First-principles data

r2SCAN+rVV10 and r2SCAN run on Sr2ZnSbAs [Cmc2_1, no. 36] finished: elastic constant (C44) = 23.3 GPa, elastic constant (C55) = 28.2 GPa, elastic constant (C66) = 33.1 GPa
r2SCAN run on Zn4SeS3 [R3m] finished: elastic constant (C11) = 129 GPa, elastic constant (C12) = 51.7 GPa, elastic constant (C13) = 43.2 GPa, elastic constant (C33) = 139 GPa, elastic constant (C44) = 29.5 GPa, elastic constant (C14) = 12.6 GPa
r2SCAN run on BiTa3(PO4)6 [R3, no. 146] finished: elastic constant (C15) = -1.4 GPa
r2SCAN run on Hf2Ru3Sb2 [R3m] finished: elastic constant (C11) = 322 GPa, elastic constant (C12) = 126 GPa, elastic constant (C13) = 124 GPa, elastic constant (C33) = 301 GPa, elastic constant (C44) = 91.7 GPa, elastic constant (C14) = 4.5 GPa